{"compound": "beta-gallium oxide", "space_group": "C2/m", "system": "Ga-site Li paired with a H interstitial defect, charge 0, spin 1/2, on the Ga site with 4 O at a mean 1.84 Å, about C1 symmetry, nucleus: O with 3 Ga at 1.85 to 2.00 Å, 2.5 Å from the atom with the most spin", "method": "PBEsol on HSE06 geometries", "isotropic ¹⁷O hyperfine coupling a [MHz]": -23.7, "axial ¹⁷O hyperfine coupling b (A∥ = a + 2b) [MHz]": -30.0, "quadrupole coupling eQVzz/h of ¹⁷O [MHz]": 2.50, "net spin on the atom (in its Voronoi cell) [electrons]": 0.186}
{"compound": "monoclinic hafnium oxide", "system": "Hf-site Nb paired with Hf-site Si, charge -2, spin 1/2, about C1 symmetry, nucleus: O with 3 Hf at 2.07 to 2.13 Å, 3.94 Å from the atom with the most spin", "method": "HSE06", "remark": "may be spin-contaminated", "isotropic ¹⁷O hyperfine coupling a [MHz]": 41.7, "axial ¹⁷O hyperfine coupling b (A∥ = a + 2b) [MHz]": 4.42, "quadrupole coupling eQVzz/h of ¹⁷O [MHz]": 0.97, "field-gradient asymmetry η": 0.48, "net spin on the atom (in its Voronoi cell) [electrons]": -0.048, "net s spin on the atom (in its PAW sphere) [electrons]": -0.005}
{"compound": "alpha-alumina", "space_group": "R3̄c", "system": "Al-site Ga paired with Al-site Y, charge -1, spin 1/2, about C1 symmetry, nucleus: O with 2 Al at 1.70 to 1.78 Å and 1 Y at 2.03 Å, 2.39 Å from the atom with the most spin", "method": "PBEsol on HSE06 geometries", "remark": "this charge is never the stable one", "isotropic ¹⁷O hyperfine coupling a [MHz]": -65.3, "axial ¹⁷O hyperfine coupling b (A∥ = a + 2b) [MHz]": -12.3, "quadrupole coupling eQVzz/h of ¹⁷O [MHz]": -2.33, "net spin on the atom (in its Voronoi cell) [electrons]": 0.091}
{"compound": "monoclinic ZrO2", "space_group": "P21/c", "system": "Hf on Zr's site next to N on O's site, charge 0, spin 1/2, on the O site with 3 Zr at a mean 2.09 Å, about C1 symmetry, nucleus: O with 3 Zr at 2.04 to 2.17 Å, 2.79 Å from the atom with the most spin", "method": "r2SCAN on HSE06 geometries", "remark": "this charge is never the stable one; in a test radical the isotropic part was over 25% off the all-electron value", "isotropic ¹⁷O hyperfine coupling a [MHz]": -13.4, "axial ¹⁷O hyperfine coupling b (A∥ = a + 2b) [MHz]": -6.41}
{"compound": "cubic yttrium oxide", "space_group": "Ia3̄", "system": "Y-site Al paired with an O monovacancy, charge +1, spin 1/2, on the Y site with 6 O at a mean 2.28 Å, about C1 symmetry, nucleus: O with 4 Y at 2.21 to 2.35 Å, 2.21 Å from the atom with the most spin", "method": "DD-PBE0 on HSE06 geometries", "isotropic ¹⁷O hyperfine coupling a [MHz]": -18.8, "axial ¹⁷O hyperfine coupling b (A∥ = a + 2b) [MHz]": -4.33, "net spin on the atom (in its Voronoi cell) [electrons]": 0.068}
{"compound": "alpha-quartz silica", "space_group": "P3₂21", "system": "Si-site Sn paired with a Na interstitial defect, charge 0, spin 1/2, about C1 symmetry, nucleus: O with 1 Si at 1.59 Å and 1 Sn at 1.99 Å, 1.99 Å from the atom with the most spin", "method": "PBEsol on HSE06 geometries", "isotropic ¹⁷O hyperfine coupling a [MHz]": -89.9, "axial ¹⁷O hyperfine coupling b (A∥ = a + 2b) [MHz]": -27.4, "quadrupole coupling eQVzz/h of ¹⁷O [MHz]": 3.90, "net spin on the atom (in its Voronoi cell) [electrons]": 0.172}
{"compound": "rutile TiO2", "space_group": "P42/mnm", "system": "Tc on Ti's site, charge -1, spin 1, about D2h symmetry, nucleus: O with 3 Ti at 1.92 to 2.02 Å, 3.5 Å from the atom with the most spin, mean of 4 alike", "method": "HSE06", "isotropic ¹⁷O hyperfine coupling a [MHz]": 0.44, "axial ¹⁷O hyperfine coupling b (A∥ = a + 2b) [MHz]": -0.15, "quadrupole coupling eQVzz/h of ¹⁷O [MHz]": 1.79, "field-gradient asymmetry η": 0.84, "net spin on the atom (in its Voronoi cell) [electrons]": -0.001, "net p spin on the atom (in its PAW sphere) [electrons]": -0.001}
{"compound": "HfSiO4", "space_group": "I41/amd", "system": "B on Si's site next to N on O's site, charge -1, spin 1/2, about Cs symmetry, nucleus: O with 1 B at 1.50 Å and 2 Hf at 2.10 to 2.18 Å, 2.56 Å from the atom with the most spin, mean of 2 alike", "method": "r2SCAN on HSE06 geometries", "remark": "in a test radical the isotropic part was over 25% off the all-electron value", "isotropic ¹⁷O hyperfine coupling a [MHz]": -8.57, "axial ¹⁷O hyperfine coupling b (A∥ = a + 2b) [MHz]": -4.08}